DFT results

orthorhombic PdS2 by DFT-r2SCAN -> λ (r2SCAN, electron doping of 0.1 e/atom) 0.50, logarithmic average phonon frequency ω_log at a doping of 0.1 electrons per atom in r2SCAN 18.8 meV, superconducting critical temperature Tc at an electron doping of 0.1 per atom (anisotropic theory, r2SCAN) 2.4 K, superconducting critical temperature Tc with 0.1 added electrons per atom in r2SCAN 2.2 K
Y2O2Te [I4/mmm, #139] by DFT-r2SCAN -> λ (r2SCAN, electron doping of 0.1 e/atom) 0.090, logarithmic average phonon frequency ω_log at a doping of 0.1 electrons per atom in r2SCAN 24.6 meV, superconducting critical temperature Tc at an electron doping of 0.1 per atom (anisotropic theory, r2SCAN) 0.0 K, superconducting critical temperature Tc with 0.1 added electrons per atom in r2SCAN 0.0 K
Ga4GeSb2Te [I-42m, #121] by DFT-r2SCAN -> λ (r2SCAN, electron doping of 0.1 e/atom) 0.79, logarithmic average phonon frequency ω_log at a doping of 0.1 electrons per atom in r2SCAN 7.3 meV, superconducting critical temperature Tc at an electron doping of 0.1 per atom (anisotropic theory, r2SCAN) 3.7 K, superconducting critical temperature Tc with 0.1 added electrons per atom in r2SCAN 3.6 K
Janus SnSeS [P3m1] by DFT-r2SCAN -> λ (r2SCAN, electron doping of 0.1 e/atom) 1.01, logarithmic average phonon frequency ω_log at a doping of 0.1 electrons per atom in r2SCAN 14.1 meV, superconducting critical temperature Tc at an electron doping of 0.1 per atom (anisotropic theory, r2SCAN) 11.5 K, superconducting critical temperature Tc with 0.1 added electrons per atom in r2SCAN 11.9 K